First-principles data

formula	case	functional	remark	core-level Ta 4f7/2 binding-energy shift (relative to the substrate's own line) [eV]	initial-state part of the Ta 4f7/2 shift (relative to the substrate's own line) [eV]	final-state (screening) part of the Ta 4f7/2 shift (relative to the substrate's own line) [eV]
uncovered, distorted (100) face of TaN in its cubic phase	surface Ta atom (bonded to 5 N, and to N of the adsorbate; 0.6 Å below the adsorbate-free surface's top heavy atom) beside intact adsorbed NMe3, surface coverage 0.65 nm⁻²	r2SCAN ΔSCF on r2SCAN+rVV10 geometries	its lab check passed, but had no case like this; the thin slab distorts; the surface is metastable, as it has a lower form; the slab is probably too thin, so it may be 0.4 eV off	-0.09	-0.17	0.08